Calculated properties

NbNi5 (Cmmm) by HSE03 -> calculated band gap 0.00 eV
TlBaO$_{6}$I (P312) by HSE06 -> calculated band gap 3.26 eV
Tl$_{2}$MgCl$_{4}$ (C2/m) by DD-r²SCANH -> calculated band gap 5.21 eV
YLaS$_{2}$ (P4/mmm) by PBEsol -> calculated band gap 0.00 eV
Au2TiF6 (P-31m), on the lattice of Ag2TiF6 by HSE06 -> calculated band gap 2.37 eV
BiIn$_{2}$Pt$_{4}$Ti$_{4}$Sb (I$\bar{4}$), uniaxially strained by +3% along [110] by PBEsol -> calculated band gap 0.63 eV
ThNBr (P4/nmm) by DD-PBE0 -> calculated band gap 3.67 eV
ZrTi3N2 (Imma) by HSE06 -> calculated band gap 0.00 eV
ZnCd$_{2}$MgTe$_{4}$ (R3m) by HSE06 -> calculated band gap 1.73 eV
VTaZnO$_{6}$ (P1), +3% (001) biaxial strain, out-of-plane dimension fixed by HSE12 -> calculated band gap 4.52 eV
HgSr$_{2}$O$_{2}$Cl$_{2}$ (C2/m), (001) biaxial strain, ε = +0.5% by B3PW91 -> calculated band gap 5.26 eV
MoHfS$_{4}$ (C2/c) by HSE06 -> calculated band gap 0.00 eV